Calculated properties

crystal	case	functional	remark	IR band intensity per simulation cell (electric field along the surface normal) [km/mol]
low-cristobalite SiO$_2$(101) (single-silanol coverage: 4.9 nm⁻²)	band of the O-H stretch of OH bonded to Hf (the higher in wavenumber of 2 such; one mode per cell) at the reacting site before the step O-HfCl(OH)2* + H2O → O-Hf(OH)3* + HCl (earlier: HfCl4 binds at O-H and loses Cl as HCl, then H2O replaces the grafted group's Cl with OH, releasing HCl (twice)), 1.6 nm² per periodic cell	r2SCAN+rVV10	not checked against measurements	4.7